Relaxed structures from a DFT study of the reaction N2H4* → NH2NH* + H* on Ru(10-15) precovered with 2.2 tmm per nm²

They can include metastable forms and reference structures, such as a clean host or a free molecule. Learned potentials proposed many of the starting structures, and made any amorphous part.

A slab (C12H18Ru80), relaxed in rev-vdW-DF2 with the first 40 atoms held:
110
Lattice="12.5651 0 0 -1.1695 10.7792 0 0 0 22.5" pbc="T T F"
Ru 6.883 0.747 6
Ru 6.591 3.442 6
Ru 6.299 6.136 6
Ru 6.006 8.831 6
Ru 0.308 0.034 6.134
Ru 0.016 2.728 6.134
Ru -0.276 5.423 6.134
Ru -0.569 8.118 6.134
Ru 4.544 1.856 6.804
Ru 4.252 4.551 6.804
Ru 3.96 7.246 6.804
Ru 3.667 9.941 6.804
Ru 10.535 1.143 6.937
Ru 10.242 3.838 6.937
Ru 9.95 6.533 6.937
Ru 9.657 9.227 6.937
Ru 2.498 0.271 7.607
Ru 2.205 2.966 7.607
Ru 1.913 5.661 7.607
Ru 1.621 8.355 7.607
Ru 8.196 2.252 7.741
Ru 7.903 4.947 7.741
Ru 7.611 7.642 7.741
Ru 7.318 10.337 7.741
Ru 0.159 1.38 8.41
Ru -0.134 4.075 8.41
Ru -0.426 6.77 8.41
Ru -0.718 9.465 8.41
Ru 6.149 0.667 8.544
Ru 5.857 3.362 8.544
Ru 5.564 6.057 8.544
Ru 5.272 8.752 8.544
Ru 10.385 2.49 9.214
Ru 10.092 5.185 9.214
Ru 9.8 7.88 9.214
Ru 9.508 10.574 9.214
Ru 3.81 1.777 9.348
Ru 3.518 4.471 9.348
Ru 3.225 7.166 9.348
Ru 2.933 9.861 9.348
Ru 8.348 0.902 10.018
Ru 8.057 3.598 10.026
Ru 7.76 6.297 10.013
Ru 7.466 8.99 10.016
Ru 1.763 0.187 10.118
Ru 1.479 2.884 10.125
Ru 1.182 5.585 10.123
Ru 0.883 8.279 10.122
Ru 6.004 2.017 10.751
Ru 5.702 4.704 10.78
Ru 5.409 7.405 10.771
Ru 5.118 10.095 10.775
Ru 11.965 1.316 10.92
Ru 11.669 3.991 10.945
Ru 11.383 6.672 10.918
Ru 11.095 9.383 10.894
Ru 3.92 0.416 11.638
Ru 3.625 3.126 11.643
Ru 3.036 8.509 11.626
Ru 9.625 2.399 11.746
Ru 9.323 5.103 11.745
Ru 3.327 5.811 11.655
Ru 9.051 7.795 11.731
Ru 8.753 10.499 11.736
Ru 1.577 1.56 12.317
Ru 1.272 4.227 12.329
Ru 0.994 6.897 12.319
Ru 0.671 9.611 12.39
Ru 7.538 0.853 12.457
Ru 7.265 3.505 12.48
Ru 6.955 6.189 12.454
Ru 6.715 8.881 12.514
Ru 11.887 2.667 13.088
Ru 11.588 5.333 13.083
Ru 11.202 8.008 13.096
Ru 10.911 10.75 13.097
Ru 5.207 1.893 13.243
Ru 4.418 10.05 13.237
Ru 5.024 4.621 13.315
Ru 4.663 7.332 13.255
C 7.334 8.818 14.606
C 1.024 9.624 14.554
H 7.869 7.884 14.818
H 1.664 8.766 14.794
H 7.939 9.711 14.8
H 1.494 10.585 14.8
H 7.363 3.684 14.958
C 6.475 4.338 15.008
C 5.955 8.872 15.037
C -0.367 9.49 14.972
C 11.637 8.167 15.179
C 5.296 10.145 15.178
C 11.393 10.682 15.175
H 7.143 0.217 15.307
C 5.174 2.229 15.335
C 5.223 3.69 15.321
H 3.075 3.995 15.342
C 4.043 4.503 15.29
C 5.218 7.654 15.289
H 6.708 5.325 15.407
H 0.552 0.799 15.477
H -0.213 7.395 15.489
H 4.218 1.814 15.692
H 4.059 5.505 15.713
H 5.814 6.831 15.689
H 10.687 8.13 15.729
H 10.459 10.538 15.736
H 6.03 1.77 15.839
H 4.271 7.794 15.835
H 4.429 10.171 15.856
